HSE06 run on tetragonal InLuScZn in I4/mmm, biaxially strained by +1.5% in the (110) plane finished: calculated energy band gap = 0.0 eV
HSE06 run on rhombohedral CaPd2Sn in R-3m finished: frequency of the lowest Γ-point optical mode (negative values denote imaginary frequencies) = 81.96 cm⁻¹
PBEsol run on tetragonal AgAs2CoPd2 in P-4m2 finished: cell volume per atom = 15 Å³ per atom
LDA run on rhombohedral ordered SrMg0.5Zn0.5 in R3m (remark: doubtful: it relaxed to a cell whose proportions differ from the given one's by over 8%) finished: D(E) averaged from about 0.2 eV below to about 0.2 eV above E_F = 1.017 states/eV per atom, mean carrier speed at the Fermi energy = 3.103 10⁵ m/s